First-principles data

| crystal | space group | case | theory | remark | ⁶⁷Zn quadrupolar coupling constant C<sub>Q</sub> [MHz] | net spin within the atom's Voronoi cell [electrons] |
|---|---|---|---|---|---|---|
| zincite (ZnO) | - | Zn-site Ru (RuZn), charge 0, spin 2, about Cs symmetry, nucleus: Zn with 4 O at 1.96 to 1.98 Å, 3.13 Å from the atom with the most spin, mean of 2 alike | DD-PBE0 on HSE06 geometries | - | 6.39 | 0.005 |
| InGaZnO<sub>4</sub> | P2/m | O-site vacancy (VO), Ga and Zn ordered in rows, charge +1, spin 1/2, on the O site with 3 In and 1 Zn at a mean 2.12 Å, about Cs symmetry, nucleus: Zn with 4 O at 1.92 to 2.15 Å, 3.78 Å from the atom with the most spin | PBEsol on HSE06 geometries | this charge is never the stable one | 31.4 | 0.072 |